DFT results

Calculations on PbCsCl$_{3}$ (space group No. 167) (on the lattice of CsPbBr3) with HSE06 yield a theoretical minimum direct energy gap of 3.367 eV.
With DD-RSH-CAM+SOC, we obtain for BiAgLi$_{2}$Br$_{6}$ (space group No. 146) (remark: doubtful: the step to a band edge, which was taken from another method's bands, may not hold here) a theoretical minimum direct energy gap of 3.630 eV.
Calculations on Li4Sr3SnSiN6 (space group Cm) with HSE06 yield a theoretical minimum direct energy gap of 3.350 eV.
With M06, we obtain for Mg3BN3 (space group P4/mmm) (+2.4% uniaxial strain along [110]) a theoretical minimum direct energy gap of 2.475 eV.
Calculations on MgBaAsBr (space group No. 129) (+2% biaxial strain in the (110) plane) with HSE06 yield a theoretical minimum direct energy gap of 2.011 eV, a strain energy E$_{s}$ of 4.877 meV atom⁻¹ and a mean biaxial stress (tension positive) of 1.281 GPa.
With GW (G0W0 from r2SCAN), we obtain for In$_{2}$SrSe$_{4}$ (space group No. 97) (on the lattice of CaIn2Se4) a theoretical minimum direct energy gap of 3.166 eV.
With HSE06, we obtain for Ca3Bi2 (space group P-3m1) a theoretical minimum direct energy gap of 0.826 eV.
With DD-RSH-CAM, we obtain for NaBSiS$_{4}$ (space group No. 82) a theoretical minimum direct energy gap of 5.220 eV.